Computed values

r2SCAN run on Na3Cr3SiS8 in R-3m finished: volume = 18.7 Å³ per atom
HSE06 run on LiNi3Cl8 in C2/m finished: calculated band-gap energy = 0.00 eV
r2SCAN+rVV10 run on K3InSb2 in Ibam finished: avg. Bader vol. (K) = 26.2 Å^3, avg. Bader vol. (In) = 25.9 Å^3, avg. Bader vol. (Sb) = 63.1 Å^3
r2SCAN run on CdGaBO4 in I-4 finished: avg. Bader vol. (Cd) = 15.7 Å^3, avg. Bader vol. (Ga) = 8.7 Å^3, avg. Bader vol. (B) = 1.2 Å^3, avg. Bader vol. (O) = 14.1 Å^3